First-principles data

Task: estimate the r²SCAN+D4 result for In2S2Te (space group R3m).
Answer: near-Fermi-level density of states (DOS, window half-width ≈ 0.2 eV) 0.231 states/eV per atom